Simulation summary

Q: What does r²SCAN give for CaZr2Ir2 in I4/mmm?
A: The ε′(633 nm) is 4.4 and the imaginary relative permittivity (2nk) at 633 nm is 12.

Q: What does r²SCAN give for Al2AuTi3 in #123?
A: The ε′(633 nm) is 0.98 and the imaginary relative permittivity (2nk) at 633 nm is 18.

Q: What does r²SCAN give for AlZnY in #187?
A: The ε′(633 nm) is -3.1 and the imaginary relative permittivity (2nk) at 633 nm is 12.

Q: What does r²SCAN+rVV10 give for Bi7Sb3 in #160?
A: The ε′(633 nm) is -14 and the imaginary relative permittivity (2nk) at 633 nm is 48.

Q: What does r²SCAN give for Pt3TiLa2Ge4 in #115?
A: The ε′(633 nm) is -0.47 and the imaginary relative permittivity (2nk) at 633 nm is 20.

Q: What does r²SCAN give for CaThB8 in Cmmm?
A: The ε′(633 nm) is 3.2 and the imaginary relative permittivity (2nk) at 633 nm is 8.7.

Task: estimate the r²SCAN result for Ti3NiRh2GaAl2 in Amm2.
Answer: ε′(633 nm) 5.4 and imaginary relative permittivity (2nk) at 633 nm 27

Task: estimate the r²SCAN result for Rh6Zr5Sc in #65.
Answer: ε′(633 nm) -2.2 and imaginary relative permittivity (2nk) at 633 nm 11